* Ni4PdSn (space group P-1, No. 2): AM05 near-Fermi-level density of states (DOS, window half-width ≈ 0.4 eV) 1.474 states/eV per atom
* MgPdPt6 (space group Fm-3m, No. 225): vdW-DF3-opt1 near-Fermi-level density of states (DOS, window half-width ≈ 0.4 eV) 1.002 states/eV per atom
* Ag3Al5 (space group P1, No. 1): DFT (LDA) near-Fermi-level density of states (DOS, window half-width ≈ 0.4 eV) 0.294 states/eV per atom
* AsCuMg (space group P3m1, No. 156), neutral V_As (next to 6 Cu and 1 Mg), 54 atoms per supercell: HSE12s (remark: doubtful: the average over energy may be far from the value at the Fermi level itself, and can even change the other way) near-Fermi-level density of states (DOS, window half-width ≈ 0.4 eV) 0.094 states/eV per atom
* F5MgNi (space group C2/c, No. 15), neutral O_i, 28 atoms per supercell: DFT (PBEsol) (remark: not the ground state) near-Fermi-level density of states (DOS, window half-width ≈ 0.4 eV) 0.250 states/eV per atom, spin polarization near the Fermi level 55.65 %, total magnetic moment per cell 4 μ_B, largest on-site spin moment 0.873 μ_B
* CeS8Sn3 (space group Pm-3m, No. 221): DFT (LDA) near-Fermi-level density of states (DOS, window half-width ≈ 0.4 eV) 0.913 states/eV per atom
* Ca2La2Ir8As5P3 (space group Imm2): OFR2 near-Fermi-level density of states (DOS, window half-width ≈ 0.4 eV) 0.469 states/eV per atom
* Co12P7Y2 (space group P-6, No. 174), Sc_Y (15-fold site), 1/4 substitution: DFT (PBEsol) near-Fermi-level density of states (DOS, window half-width ≈ 0.4 eV) 0.700 states/eV per atom, spin polarization near the Fermi level -8.39 %, total magnetic moment per cell 9.309 μ_B, largest on-site spin moment 0.714 μ_B
* Co7Ge3Si3Ti4 (space group R3m, No. 160), Au_Co (12-fold site), 1/14 substitution: DFT (r2SCAN) near-Fermi-level density of states (DOS, window half-width ≈ 0.4 eV) 0.807 states/eV per atom
* Ag4PdSr (space group P-6m2, No. 187), Pt_Pd, 1/6 substitution: SOGGA11 near-Fermi-level density of states (DOS, window half-width ≈ 0.4 eV) 0.306 states/eV per atom
* Ba3SbO6 (space group R-3): DFT (LDA) near-Fermi-level density of states (DOS, window half-width ≈ 0.4 eV) 0.795 states/eV per atom
* Ti2S3 (space group P-31c), neutral S interstitial, 40-atom cell: hybrid DFT (HSE06) near-Fermi-level density of states (DOS, window half-width ≈ 0.4 eV) 0.359 states/eV per atom
* Au2CoCu3Sn6 (space group P3m1, No. 156), Zn_Cu (next to 1 Co, 1 Cu and 6 Sn), 1/9 substitution: hybrid DFT (HSE06) near-Fermi-level density of states (DOS, window half-width ≈ 0.4 eV) 0.350 states/eV per atom
* FeMn2Ni4Pd4Pt (space group P1, No. 1): DFT (r2SCAN) near-Fermi-level density of states (DOS, window half-width ≈ 0.4 eV) 0.545 states/eV per atom, spin polarization near the Fermi level -45.86 %, largest on-site spin moment 4.011 μ_B, mixing energy relative to Mn2FePtNi8 and Mn2FePtPd8 in the Cm structure 37.88 meV/atom
* TiAl3-type Pd3V, Ag_Pd (site 1 of 2), 1/24 substitution: EV93 near-Fermi-level density of states (DOS, window half-width ≈ 0.4 eV) 0.831 states/eV per atom, spin polarization near the Fermi level 35.54 %, largest on-site spin moment 0.897 μ_B
* BaBiSbZn (space group C2/m, No. 12): hybrid DFT (HSE06) near-Fermi-level density of states (DOS, window half-width ≈ 0.4 eV) 0.162 states/eV per atom